amorphous InGaZnO4, O atom (of a hydroxyl; neighbours Ga at 1.92 Å (which has 4 O), In at 2.21 Å (6 O), Zn at 2.29 Å (5 O); H at 0.982 Å; 0.98 Å from the defect) at interstitial H (charge +1; as a hydroxyl; nearest metals Zn at 2.2 Å, Ga at 2.3 Å, In at 2.4 Å, In at 2.6 Å and Zn at 2.7 Å), 1 eV broadening, energy scale calibrated to ZnO's measured peak | r2SCAN with half a core hole (remark: such values missed their lab check; a learned potential made the glass) | onset energy of the oxygen K-edge NEXAFS spectrum at the 0.25 Mb level: 534.05 eV | intensity-weighted mean energy of the O K-edge absorption (528–548 eV): 540.09 eV | O K-edge XAS peak position (1st of 2 peaks): 536.6 eV | absorption peak position E_peak at the O K edge (peak 2 of 2): 540.2 eV